Simulation summary

- MgTi₂O₄ spinel (Fd3̄m), +2% biaxial strain parallel to (110): DFT (PBEsol) volume per atom 11 Å3/atom